Relaxed structures from a DFT study of the aqueous equilibrium [Ga(C2H4NO2)2(H2O)2]⁺ + C2H4NO2⁻ ⇌ [Ga(C2H4NO2)3] + 2 H2O; ligand, in any protonation state: glycinate

They can include metastable forms and fragments. Learned potentials proposed many of the starting structures.

A dissolved species (6 C, 1 Ga, 12 H, 3 N and 6 O atoms, singlet), relaxed in B3LYP-D4 in a continuum of water:
28
pbc="F F F"
Ga -0.126 0.045 -0.027
N 0.64 -1.805 -0.634
C 0.212 -2.088 -2.017
C -0.971 -1.21 -2.429
O -1.239 -0.208 -1.662
O -1.586 -1.468 -3.469
H 1.66 -1.823 -0.554
H 0.297 -2.528 0.005
H -0.057 -3.145 -2.153
H 1.035 -1.859 -2.71
N 1.4 1.121 -0.946
C 1.309 2.536 -0.538
C -0.09 2.878 -0.023
O -0.863 1.882 0.238
O -0.403 4.063 0.145
H 2.32 0.736 -0.718
H 1.294 1.034 -1.96
H 2.009 2.721 0.291
H 1.571 3.216 -1.359
N -1.62 -0.668 1.226
C -1.236 -0.414 2.628
C 0.273 -0.203 2.765
O 0.926 0.003 1.673
O 0.788 -0.21 3.889
H -2.509 -0.214 1.001
H -1.763 -1.669 1.067
H -1.721 0.509 2.977
H -1.549 -1.232 3.291

A dissolved species (6 C, 1 Ga, 14 H, 3 N and 7 O atoms, singlet), relaxed in B3LYP-D4 in a continuum of water:
31
pbc="F F F"
Ga 0.159 0.39 0.153
N -2.535 -1.807 -0.638
C -1.794 -2.924 -0.011
C -0.287 -2.677 0.054
O 0.164 -1.564 -0.398
O 0.415 -3.583 0.52
H -2.314 -0.889 -0.107
H -3.547 -1.98 -0.61
H -2.172 -3.055 1.013
H -1.982 -3.852 -0.568
N -0.238 0.989 -1.791
C 0.128 2.409 -1.952
C 0.196 3.133 -0.605
O 0.208 2.395 0.447
O 0.262 4.37 -0.59
H -1.237 0.852 -1.967
H 0.259 0.403 -2.465
H -0.573 2.939 -2.612
H 1.13 2.477 -2.401
N 1.006 0.038 2.013
C 2.443 0.368 1.999
C 2.991 0.412 0.571
O 2.126 0.417 -0.375
O 4.218 0.468 0.399
H 0.51 0.574 2.728
H 0.864 -0.949 2.243
H 3.031 -0.346 2.591
H 2.591 1.368 2.43
O -1.654 0.224 0.766
H -2.272 -1.684 -1.622
H -2.098 1.083 0.783

A dissolved species (6 C, 1 Ga, 12 H, 3 N and 6 O atoms, singlet), relaxed in B3LYP-D4 in a continuum of water:
28
pbc="F F F"
Ga 0.207 0.184 -0.078
N 0.994 -1.753 0.016
C 2.454 -1.683 -0.191
C 2.993 -0.281 0.093
O 2.121 0.664 0.182
O 4.213 -0.109 0.197
H 0.559 -2.357 -0.686
H 0.782 -2.175 0.925
H 2.682 -1.906 -1.244
H 2.989 -2.411 0.433
N -1.727 -0.437 -0.594
C -1.964 -0.124 -2.017
C -0.651 0.087 -2.773
O 0.408 0.246 -2.056
O -0.662 0.125 -4.008
H -2.432 0.014 -0.005
H -1.823 -1.443 -0.428
H -2.545 -0.911 -2.515
H -2.531 0.815 -2.093
N -0.218 0.306 1.964
C -0.935 1.566 2.244
C -0.784 2.566 1.096
O -0.31 2.106 -0.011
O -1.146 3.736 1.261
H 0.678 0.286 2.459
H -0.751 -0.499 2.302
H -2.01 1.357 2.347
H -0.591 2.032 3.177

A dissolved species (6 C, 1 Ga, 12 H, 3 N and 6 O atoms, singlet), relaxed in B3LYP-D4 in a continuum of water:
28
pbc="F F F"
Ga -0.131 0.005 -0.169
N 1.204 -1.575 0.137
C 1.534 -2.182 -1.169
C 1.212 -1.238 -2.327
O 0.471 -0.22 -2.052
O 1.64 -1.496 -3.458
H 0.801 -2.273 0.767
H 2.054 -1.235 0.597
H 2.591 -2.476 -1.224
H 0.923 -3.085 -1.315
N 1.282 1.509 0.178
C 0.816 2.757 -0.459
C -0.687 2.72 -0.742
O -1.259 1.569 -0.663
O -1.271 3.764 -1.056
H 1.407 1.647 1.185
H 2.198 1.238 -0.188
H 1.047 3.638 0.155
H 1.32 2.88 -1.429
N -0.863 0.004 1.791
C -2.216 -0.586 1.798
C -2.484 -1.403 0.533
O -1.654 -1.247 -0.441
O -3.476 -2.138 0.485
H -0.883 0.955 2.168
H -0.236 -0.529 2.4
H -2.376 -1.222 2.679
H -2.965 0.219 1.821

A dissolved species with 12 outer waters (6 C, 1 Ga, 36 H, 3 N and 18 O atoms, singlet), relaxed in B3LYP-D4 in a continuum of water:
64
pbc="F F F"
Ga 0.081 0.147 -0.349
N 1.106 -1.493 -1.078
C 0.547 -1.897 -2.38
C -0.817 -1.261 -2.631
O -1.133 -0.269 -1.873
O -1.542 -1.685 -3.542
H 2.106 -1.27 -1.163
H 1.004 -2.261 -0.396
H 0.455 -2.988 -2.463
H 1.206 -1.554 -3.192
N 1.291 1.492 -1.335
C 1.066 2.837 -0.787
C -0.36 2.956 -0.259
O -0.943 1.845 0.032
O -0.884 4.07 -0.116
H 2.278 1.211 -1.287
H 1.018 1.495 -2.33
H 1.742 3.008 0.065
H 1.248 3.624 -1.531
N -1.14 -0.867 0.973
C -0.869 -0.39 2.337
C 0.566 0.11 2.446
O 1.183 0.332 1.341
O 1.077 0.29 3.565
H -2.131 -0.783 0.719
H -0.895 -1.865 0.913
H -1.53 0.457 2.574
H -1.034 -1.17 3.092
O 2.467 -3.132 2.621
H 2.12 -2.792 3.478
H 2.947 -2.372 2.22
O 0.102 2.197 -3.962
H 0.166 1.633 -4.747
H -0.848 2.154 -3.701
O -4.089 -0.634 -3.051
H -3.876 0.315 -3.142
H -3.236 -1.065 -3.297
O -2.512 1.834 -3.029
H -2.85 2.502 -2.385
H -2.096 1.129 -2.489
O -3.507 3.671 -1.172
H -2.655 3.987 -0.803
H -3.773 2.984 -0.518
O 3.818 -0.151 -1.23
H 4.633 -0.331 -1.721
H 4.008 -0.395 -0.296
O 3.662 -0.866 1.432
H 4.013 -0.393 2.219
H 2.779 -0.445 1.326
O 1.333 -2.114 4.96
H 1.179 -1.208 4.615
H 1.946 -2 5.703
O 3.838 0.657 3.765
H 2.856 0.574 3.731
H 4.098 0.214 4.587
O 0.335 -3.428 0.976
H 1.105 -3.377 1.605
H 0.222 -4.367 0.773
O -3.622 1.663 0.756
H -3.837 0.775 0.389
H -2.654 1.743 0.609
O -3.965 -0.887 -0.293
H -4.046 -0.829 -1.278
H -4.753 -1.367 0.003
